Computed values

clean C54-TiSi<sub>2</sub>(001), S atom (bonded to 2 O, and to Si of the surface) of intact adsorbed SO2, coverage 0.64 per nm² by RPBE ΔSCF on r²SCAN+rVV10 geometries (remark: not checked against measurements; the thin slab distorts; the surface is metastable, as it has a lower form; at best metastable, as a reacted form is lower) -> XPS chemical shift of S 2p3/2 vs. S bonded to 2 O in SO<sub>2</sub>(g) (adsorbate-free surface work function added) -5.73 eV
bixbyite Y<sub>2</sub>O<sub>3</sub> exposing an adsorbate-free (111) plane, S atom (in C2H5S; bonded to C, and to 3 Y of the surface) of reacted EtSH (split into C2H5S (on Y) and H (on O)), coverage 0.52 per nm² by HSE06 ΔSCF on r²SCAN+rVV10 geometries (remark: not checked against measurements; other products may be lower) -> binding-energy shift ΔE<sub>b</sub> of the S 2p3/2 photoelectron peak from that of S bound to H and C in gas-phase EtSH -2.87 eV
bare, distorted (100) surface of cubic TaN, S atom (bonded to 2 C, and to Ta of the surface) of intact adsorbed thiophene, coverage 0.65 per nm² by PBEsol ΔSCF on r²SCAN+rVV10 geometries (remark: not checked against measurements; the thin slab distorts; the surface is metastable, as it has a lower form; the slab is probably too thin, so it may be 0.4 eV off) -> core-level S 2p3/2 binding-energy shift (relative to S bonded to 2 C in gaseous thiophene, after adding the adsorbate-free surface's work function) -2.99 eV
hydroxylated m-HfO<sub>2</sub>(-111) surface with terminal OH, bridging OH and H<sub>2</sub>O coverages of 2.3, 2.3 and 2.3 nm⁻², S atom (bonded to H and C, and to Hf of the surface) of intact adsorbed EtSH, coverage 0.76 per nm² by PBEsol ΔSCF on r²SCAN+rVV10 geometries (remark: not checked against measurements) -> binding-energy shift ΔE<sub>b</sub> of the S 2p3/2 photoelectron peak from that of S bound to H and C in gas-phase EtSH -0.54 eV